Calculated properties

isolated slab with 6 metal-atom layers built from bulk ferroelectric Pca21 ZrO₂ in the (011) orientation, polar axis [001], adsorbed species: OH⁻ (positive face) and H⁺ (negative face), 1 each per 38 Å² by r2SCAN+rVV10 (remark: not checked against measurements) -> avg. cation Bader charge, cation layer no. 1 from positive polar face 2.63 e, avg. cation Bader charge, cation layer no. 2 from positive polar face 2.66 e, avg. cation Bader charge, cation layer no. 3 from positive polar face 2.68 e, avg. cation Bader charge, cation layer no. 4 from positive polar face 2.67 e, avg. cation Bader charge, cation layer no. 5 from positive polar face 2.69 e, avg. cation Bader charge, cation layer no. 6 from positive polar face 2.62 e
freestanding (100)-oriented brookite (Pbca) TiO₂ film 2 cation layers thick, indexed with a = 9.2 Å, b = 5.4 Å, c = 5.1 Å, no adsorbates by r2SCAN+rVV10 (remark: not checked against measurements; the film left that phase as it relaxed, and what it became depends on the search) -> mean cation q_Bader (cation layer 1 from the surface, two-face average) 2.25 e
a free-standing (010) film of 8 cation layers cut from antipolar orthorhombic (Pbca) Hf0.5Zr0.5O2, indexed on a 10.0 × 5.2 × 5.1 Å cell, Hf and Zr in alternate planes, bare by r2SCAN+rVV10 (remark: not checked against measurements) -> mean Bader charge of the cations in cation layer 1 from the higher-vacuum-level face 2.58 e, mean Bader charge of the cations in cation layer 2 from the higher-vacuum-level face 2.66 e, mean Bader charge of the cations in cation layer 3 from the higher-vacuum-level face 2.67 e, mean Bader charge of the cations in cation layer 4 from the higher-vacuum-level face 2.67 e, mean Bader charge of the cations in cation layer 5 from the higher-vacuum-level face 2.67 e, mean Bader charge of the cations in cation layer 6 from the higher-vacuum-level face 2.67 e
isolated slab with 6 metal-atom layers built from bulk ferroelectric Pca21 HfO₂ in the (001) orientation, ε_biaxial = -3%, bare slab, polar axis ∥ [001], +/− faces defined by as-cut P by r2SCAN+rVV10 (remark: not checked against measurements; the film left that phase as it relaxed, and what it became depends on the search) -> avg. cation Bader charge, cation layer no. 1 from positive polar face 2.58 e, avg. cation Bader charge, cation layer no. 2 from positive polar face 2.65 e, avg. cation Bader charge, cation layer no. 3 from positive polar face 2.65 e, avg. cation Bader charge, cation layer no. 4 from positive polar face 2.65 e, avg. cation Bader charge, cation layer no. 5 from positive polar face 2.65 e, avg. cation Bader charge, cation layer no. 6 from positive polar face 2.58 e
isolated MgO(110) slab of 10 cation planes built from the B1 (Fm-3m) phase, 2×2 cell, with 1 × (O replaced by 2 F) on each face per 50 Å² cell by r2SCAN+rVV10 (remark: not checked against measurements) -> mean cation q_Bader (cation layer 1 from the surface, two-face average) 1.67 e, mean cation q_Bader (cation layer 2 from the surface, two-face average) 1.66 e, mean cation q_Bader (cation layer 3 from the surface, two-face average) 1.67 e, mean cation q_Bader (cation layer 4 from the surface, two-face average) 1.67 e, mean cation q_Bader (cation layer 5 from the surface, two-face average) 1.67 e
isolated GaN(112̄0) slab of 5 cation planes built from the P6_3mc wurtzite phase, uncovered surfaces by r2SCAN+rVV10 (remark: not checked against measurements) -> mean cation q_Bader (cation layer 1 from the surface, two-face average) 1.52 e, mean cation q_Bader (cation layer 2 from the surface, two-face average) 1.62 e, mean cation q_Bader (cation layer 3 from the surface, two-face average) 1.60 e
unsupported (001) nanosheet of 6 cation layers taken from the θ polymorph of Al₂O₃ (C2/m), indexed on a 11.8 × 2.9 × 5.6 Å cell, 2×1 cell, with 2 × (O replaced by NH) on each face per 34 Å² cell by r2SCAN+rVV10 (remark: not checked against measurements) -> mean cation q_Bader (cation layer 1 from the surface, two-face average) 2.47 e, mean cation q_Bader (cation layer 2 from the surface, two-face average) 2.50 e, mean cation q_Bader (cation layer 3 from the surface, two-face average) 2.50 e
free-standing fluorite (Fm-3m) CeO₂(111) slab with 3 cation layers, uncovered surfaces by r2SCAN+rVV10 (remark: not checked against measurements) -> mean cation q_Bader (cation layer 1 from the surface, two-face average) 2.37 e, mean cation q_Bader (cation layer 2 from the surface, two-face average) 2.39 e
a free-standing (0001) film of 10 cation layers cut from wurtzite (P63mc) ZnO, bare by r2SCAN+rVV10 (remark: not checked against measurements; the relaxation didn't fully converge) -> avg. cation Bader charge, cation layer no. 1 from positive polar face 1.06 e, avg. cation Bader charge, cation layer no. 2 from positive polar face 1.25 e, avg. cation Bader charge, cation layer no. 3 from positive polar face 1.27 e, avg. cation Bader charge, cation layer no. 4 from positive polar face 1.27 e, avg. cation Bader charge, cation layer no. 5 from positive polar face 1.27 e, avg. cation Bader charge, cation layer no. 6 from positive polar face 1.27 e